DFT results

We ran GW (G₀W₀@PBE) on rhombohedral BiAgF4 [#166] and found that its theoretical E_gap is 4.72 eV.